At the DFT-r2SCAN level, Se on the O site in dysprosium oxide in No. 206 shows a d_min(Se–O), q = +1 of 2.42 Å, a displacement of Se from the lattice site in charge state +1 of 0.82 Å, a d_min(Se–Dy), q = 0 of 2.56 Å, a displacement of Se from the lattice site in charge state 0 of 0.52 Å, a d_min(Se–Dy), q = -1 of 2.56 Å and a displacement of Se from the lattice site in charge state -1 of 0.51 Å.